DFT results

surface reaction Ir(acac)3* -> Ir(CH3C(O)CC(CH3)O)(acac)2* + H* on the (211) surface of Ir precovered with 5.5 H per nm², 1.82 nm² cell, acac: acetylacetonate
functional: RPBE//rev-vdW-DF2
transition-state energy relative to that on the clean surface, both referenced to the gas phase: 0.73 eV